{"compound": "ordered Ba0.5Sr0.5MgSe0.5S1.5", "space_group": "Pmm2", "method": "MS1", "hole conductivity effective mass (directional harmonic mean) [m_e]": 0.639, "energy of mixing ΔE_mix (reference states: Ba2Mg2SeS3 and Sr2Mg2SeS3, both in space group Pmm2) [meV/atom]": 10.13}
{"compound": "Br2 Cs5 F2 H1", "space_group": "C2/m", "method": "PBEsol", "remark": "doubtful", "hole conductivity effective mass (directional harmonic mean) [m_e]": 5.695}
{"compound": "Al1 As3 Ga1 In1", "space_group": "Cm", "method": "r2SCAN", "hole conductivity effective mass (directional harmonic mean) [m_e]": 0.161}
{"compound": "B2 Cd1 Ge1 O6", "space_group": "R-3", "method": "r2SCAN", "remark": "doubtful", "hole conductivity effective mass (directional harmonic mean) [m_e]": 1.670}
{"compound": "YVSe4", "space_group": "I41/a", "method": "r2SCAN", "hole conductivity effective mass (directional harmonic mean) [m_e]": 1.131}
{"compound": "Pb3 Se3 Te1 Zn1", "space_group": "R3m", "method": "HSEsol", "hole conductivity effective mass (directional harmonic mean) [m_e]": 0.302}
{"compound": "Al1 As1 P1 Sc1", "space_group": "P3m1", "method": "WC", "hole conductivity effective mass (directional harmonic mean) [m_e]": 0.390}
{"compound": "Mo2 S1 Te5 W1", "space_group": "Cm", "method": "r2SCAN+rVV10", "hole conductivity effective mass (directional harmonic mean) [m_e]": 1.282, "maximum zone-centre vibrational frequency of the computational cell [cm⁻¹]": 362.4}
{"compound": "Al2 N1 P1", "space_group": "Pmn21", "method": "TPSS", "remark": "doubtful", "hole conductivity effective mass (directional harmonic mean) [m_e]": 0.364}
{"compound": "As2 Cl2 Hg3", "space_group": "P-1", "method": "rVV10", "hole conductivity effective mass (directional harmonic mean) [m_e]": 0.216, "modulus of rigidity (Hill average) [GPa]": 7.48, "VRH Young's modulus [GPa]": 20.24, "ν_VRH": 0.352}
{"compound": "Ca3 N3 Ta1", "space_group": "Cmcm", "method": "PBEsol", "hole conductivity effective mass (directional harmonic mean) [m_e]": 0.444, "modulus of rigidity (Hill average) [GPa]": 47.28, "VRH Young's modulus [GPa]": 120.0, "ν_VRH": 0.269, "longitudinal wave speed c_L in a polycrystal [km s⁻¹]": 5.540}
{"compound": "MgHgZn3S5", "space_group": "R3m", "method": "r2SCAN", "hole conductivity effective mass (directional harmonic mean) [m_e]": 0.547}
{"compound": "ordered Na1.5Li0.5ZnGeSe4", "space_group": "P1", "method": "r2SCAN", "remark": "doubtful", "hole conductivity effective mass (directional harmonic mean) [m_e]": 0.702}
{"compound": "Al2 S2 Te1", "space_group": "C2/m", "method": "rVV10", "hole conductivity effective mass (directional harmonic mean) [m_e]": 0.354, "modulus of rigidity (Hill average) [GPa]": 15.40, "VRH Young's modulus [GPa]": 39.18, "maximum zone-centre vibrational frequency of the computational cell [cm⁻¹]": 452.4, "ν_VRH": 0.272}
{"compound": "Rb3TlSi2Se6", "space_group": "P1", "method": "PBEsol", "remark": "doubtful", "hole conductivity effective mass (directional harmonic mean) [m_e]": 1.246}
{"compound": "ordered Mg0.25Cd0.75S0.25Se0.75", "space_group": "R3m", "method": "PBEsol", "hole conductivity effective mass (directional harmonic mean) [m_e]": 0.263, "modulus of rigidity (Hill average) [GPa]": 15.71, "VRH Young's modulus [GPa]": 42.86, "elastic stiffness constant C11 [GPa]": 79.03, "elastic stiffness constant C12 [GPa]": 42.11}
{"compound": "O6 Pb1 Sr1 Te1", "space_group": "P312", "method": "PBEsol", "hole conductivity effective mass (directional harmonic mean) [m_e]": 4.252, "modulus of rigidity (Hill average) [GPa]": 38.63, "VRH Young's modulus [GPa]": 100.8, "elastic stiffness constant C11 [GPa]": 186.6, "elastic stiffness constant C12 [GPa]": 99.72}
{"compound": "B3PAsSb", "space_group": "P3m1", "method": "MS-B86bl", "hole conductivity effective mass (directional harmonic mean) [m_e]": 0.272}
{"compound": "LaYCu2O4", "space_group": "P-3m1", "method": "LDA+U", "remark": "doubtful", "hole conductivity effective mass (directional harmonic mean) [m_e]": 1.862}
{"compound": "Ir1 K1 O2", "space_group": "P63/mmc", "method": "r2SCAN", "hole conductivity effective mass (directional harmonic mean) [m_e]": 2.413}
{"compound": "ordered Sc0.5In0.25Al0.25N", "space_group": "Cm", "method": "PBEsol", "hole conductivity effective mass (directional harmonic mean) [m_e]": 0.529, "modulus of rigidity (Hill average) [GPa]": 133.7, "VRH Young's modulus [GPa]": 330.6, "ν_VRH": 0.236, "longitudinal wave speed c_L in a polycrystal [km s⁻¹]": 8.371}
{"compound": "As1 Ge1 Rb1", "space_group": "P3m1", "method": "PBEsol", "remark": "doubtful: the gap is so narrow that the bands may be inverted", "hole conductivity effective mass (directional harmonic mean) [m_e]": 0.196}
{"compound": "ordered Cu2HgSi0.5Ge0.5S4", "space_group": "Pm", "method": "r2SCAN", "hole conductivity effective mass (directional harmonic mean) [m_e]": 0.449}
{"compound": "Au1 Rh1 S2", "space_group": "R-3m", "method": "TASK", "hole conductivity effective mass (directional harmonic mean) [m_e]": 0.686}
{"compound": "Au1 H2 K1", "space_group": "R-3m", "method": "PBEsol+D3", "hole conductivity effective mass (directional harmonic mean) [m_e]": 0.672}
{"compound": "Al1 Cl6 Cs2 Li1", "space_group": "Fm-3m", "method": "SCAN", "remark": "doubtful", "hole conductivity effective mass (directional harmonic mean) [m_e]": 1.556}
{"compound": "BaGa2O4", "space_group": "P21", "method": "PBEsol", "hole conductivity effective mass (directional harmonic mean) [m_e]": 1.500, "modulus of rigidity (Hill average) [GPa]": 33.45, "VRH Young's modulus [GPa]": 87.39, "ν_VRH": 0.306, "longitudinal wave speed c_L in a polycrystal [km s⁻¹]": 4.803}
{"compound": "KFeO6Cl", "space_group": "P312", "method": "LDA+U", "hole conductivity effective mass (directional harmonic mean) [m_e]": 1.939, "maximum site-projected spin moment [μ_B]": 1.944}
{"compound": "Al2 As6 B1 Ga1 In2", "space_group": "Cm", "method": "r2SCAN", "hole conductivity effective mass (directional harmonic mean) [m_e]": 0.156, "maximum zone-centre vibrational frequency of the computational cell [cm⁻¹]": 584.2, "energy of mixing ΔE_mix (reference states: GaAl4BAs6 and GaIn4BAs6, both in space group Cm) [meV/atom]": -4.486}
{"compound": "In1 O6 Sc1 Sn1 Sr1", "space_group": "R3", "method": "PBEsol", "remark": "doubtful", "hole conductivity effective mass (directional harmonic mean) [m_e]": 2.512}
{"compound": "MgCd3SeTe3", "space_group": "Pmm2", "method": "optPBE-vdW", "hole conductivity effective mass (directional harmonic mean) [m_e]": 0.204, "modulus of rigidity (Hill average) [GPa]": 12.75, "VRH Young's modulus [GPa]": 34.31, "ν_VRH": 0.346, "longitudinal wave speed c_L in a polycrystal [km s⁻¹]": 3.287}
{"compound": "Al1 Na1 Te4 Zn2", "space_group": "I-42m", "method": "r2SCAN", "hole conductivity effective mass (directional harmonic mean) [m_e]": 0.355}